crystal, symmetry, theory, formation enthalpy [eV atom⁻¹]
Sr3AsCl3, "Pm-3m, No. 221", HSE06, -2.21